Calculated properties

## α-cristobalite SiO2(101) with 4.9 single silanols per nm², reaction Ge-O-H* + ZnEt2 → Ge-O-ZnEt* + C2H6 (next cycle's ligand exchange; following O-H* + GeCl4 → O-GeCl3* + HCl and then O-GeCl3* + H2O → O-GeCl2(OH)* + HCl and then O-GeCl2(OH)* + H2O → O-GeCl(OH)2* + HCl and then O-GeCl(OH)2* + H2O → O-Ge(OH)3* + HCl; the grafted Ge is bonded to one O of the surface), 1.63 nm² cell
HSE06-D3(BJ)//r²SCAN+rVV10 with a CCSD(T) cluster correction results
remark: r2SCAN+rVV10 missed its lab check on barriers; other bonds change too
transition-state energy relative to the adsorbed products: 1.99 eV

## clean Si(001)-2×1 with rebonded SB steps, reaction Si3H8(g) → SiH(SiH3)2* + H* (dissociative adsorption) at two neighbouring rebonded atoms at a step's foot (bare Si and bare Si), 4.73 nm² cell
rev-vdW-DF2//r²SCAN+rVV10 results
remark: r2SCAN+rVV10 missed its lab check on barriers; a structure isn't fully relaxed; its electronic state is in doubt; other bonds change too; the steps were kept buckled, though a level form with spins is lower in some methods
reverse activation energy, taken as the largest rise from a minimum to a saddle point: 1.91 eV

## an O vacancy near the interface of amorphous ZrO2 on amorphous Al2O3, 0.9 Å into the amorphous Al2O3 from interface 1, total charge +2, reaction: H in the O vacancy + H on a nearby anion → the vacancy + H2
HISS results
remark: one path at one site in one model; an end point may not be fully relaxed; may include a change elsewhere in the stack; the products have a lower arrangement; not checked against measurements
backward barrier: 0.93 eV
energy change of the reaction (products minus reactants): -0.01 eV

## a Ga dangling bond (backed by three As) near the interface of Al2O3 on In0.5Ga0.5As(110), 1.2 Å into the In0.5Ga0.5As from interface 1, the upper (110) face of In0.5Ga0.5As against Al2O3, total charge +1, reaction: Ga-H + H on an anion → bare Ga + H2
HISS results
remark: one path at one site in one model; an end point may not be fully relaxed; the products have a lower arrangement; not checked against measurements
backward barrier: 0.31 eV
energy change of the reaction (products minus reactants): 1.12 eV

## (10-10) face of beta-Si3N4 carrying 4.5 NH2 and 4.5 NH groups per square nanometer, etch step (*N)3Si(NH2) + HCl(g) → (*N)3SiCl + NH3(g) (HCl replacing NH2), in-plane cell area of 1.32 nm²
r²SCAN+rVV10 results
remark: this method missed its lab check on barriers; a higher saddle may lie on the way; a lower path may exist; the saddle covers only a later part of the step; the saddle covers only part of the step
transition-state energy relative to the adsorbed products: 0.56 eV

## hydroxylated α-Al2O3 (0001) with a bridging OH density of 15.3 nm⁻², reaction O-H* + Ga(NMe2)3 → O-Ga(NMe2)2* + HNMe2 (first ligand exchange), simulation cell of area 1.37 nm²
r²SCAN+rVV10 results
remark: this method missed its lab check on barriers; a lower path may exist; other bonds change too
transition-state energy relative to the adsorbed products: 0.69 eV
overall E_a (max. rise from any state to a later state, incl. desorption): 0.77 eV

## H-terminated Ge(001)-(2×1) except at the reaction site, reaction PH2* + H* → PH* + H2(g) (elimination from an adsorbed fragment; the group's H leaves with the other site's H) at neighbouring atoms of two dimers in one row (Ge-PH2 and Ge-H), surface supercell of 2.56 nm²
HSE06-D3(BJ)//r²SCAN+rVV10 results
remark: not checked against measurements; a spin crossing wasn't calculated; its electronic state is in doubt; the path's product lies well above the lowest
barrier for the back reaction of the adsorbed products: 0.05 eV

## hydroxylated ZnO (wurtzite) (0001), 5.6 bridging OH/nm^2, reaction OH* + EtOH → OEt* + H2O (surface group's replacement), surface supercell of 1.08 nm²
RPBE//r²SCAN+rVV10 results
remark: not checked against measurements; a barrierless path may exist; a higher saddle may lie on the way; a lower path may exist; the polar slab has an unscreened field; the product isn't quite the equation's; the saddle covers only a later part of the step; the saddle covers only part of the step
barrier for the back reaction of the adsorbed products: 0.05 eV

## near-interface Si dangling bond with three O back-bonds at SiO2/Si-strained Si0.5Ge0.5(001), 3.6 Å into the amorphous SiO2 from interface 2, total charge 0, reaction: Si• + NH3 → Si-NH2 + H
HISS results
remark: one path at one site in one model; the bonds that change differ from those named; an end point may not be fully relaxed; more than one step, with one saddle converged; the products have a lower arrangement; not checked against measurements
backward barrier: 0.36 eV

## a Si dangling bond (backed by two Si and one O) near the interface of SiO2 on Si(001), 1.2 Å into the Si from interface 1, total charge +1, reaction: Si-H + H on an anion → bare Si + H2
r²SCAN results
remark: one path at one site in one model; the same calculation in HSE06 missed its lab check
backward barrier: 0.56 eV

## O vacancy in the vicinity of the a-SiO2/a-Al2O3 interface, 5.2 Å into the amorphous Al2O3 from interface 1, total charge 0, reaction: among the atoms of the O vacancy + H2, a step that breaks Al-O, Al-H, Al-H, Al-O, Al-H and Al-O and forms Al-O, Al-O, Al-O and Al-H
r²SCAN results
remark: one path at one site in one model; a more direct path may be much lower; the climb out of an intermediate well exceeds this barrier; more than one step, with one saddle converged; the products have a lower arrangement; the end differs between HSE06 and r2SCAN; not checked against measurements
backward barrier: 0.32 eV

## hydroxylated anatase TiO2(001) with 4.7×10¹⁴ cm⁻² terminal OH groups, reaction OH* + HCOOH → O2CH* + H2O (surface group's replacement), surface supercell of 1.28 nm²
rev-vdW-DF2//r²SCAN+rVV10 results
remark: not checked against measurements; a higher saddle may lie on the way; the saddle covers only a later part of the step; the saddle covers only part of the step
barrier for the back reaction of the adsorbed products: 0.00 eV